Computed values

r²SCAN gives a neutral tantalum-on-ruthenium antisite in Ru2W2NbTa3 [Pmm2, #25] (32-atom cell, μ_i = μ_i(pure element)) a formation enthalpy of 0.83 eV. r²SCAN predicts that a neutral vacant platinum site in Pt2Ta2ZrSe10 [P-3m1, #164] (45-atom cell, μ_i = μ_i(pure element)) (remark: doubtful: it includes the strain energy of another functional's geometry) has a formation enthalpy of 3.45 eV. r²SCAN predicts that a neutral zirconium-on-aluminum antisite in AlTa2ZrC2 [P63/mmc, #194] (48-atom cell, μ_i = μ_i(pure element)) has a formation enthalpy of 0.96 eV. SevenNet-l3i5+D3(BJ) (machine-learned potential) gives a neutral Se vacancy (site 1 of 4) in In3Se2S [P3m1] (48-atom cell, from the pure elements) a formation enthalpy of 2.08 eV. PET-OMat-S (machine-learned potential) predicts that a neutral Pd-on-Pt antisite (site 5 of 5) in RuPt14Pd [P4/mmm] (32-atom cell, from the pure elements) has a formation enthalpy of -0.06 eV. HSE06 predicts that a neutral aluminum-on-copper antisite (site 4 of 4) in AlGa3Cu4Se8 [P1, #1] (32-atom cell, μ_i = μ_i(pure element)) (remark: doubtful: it includes the strain energy of another functional's geometry) has a formation enthalpy of 2.68 eV. LDA gives a neutral vacant copper site (site 2 of 3) in Zn6Cu5Pd [Cmmm, #65] (36-atom cell, μ_i = μ_i(pure element)) (remark: doubtful: it includes the strain energy of another functional's geometry) a formation enthalpy of 1.30 eV. PBEsol predicts that a neutral iridium-on-tantalum antisite in IrTa2B2 [P4/mbm, #127] (30-atom cell, μ_i = μ_i(pure element)) has a formation enthalpy of 1.45 eV.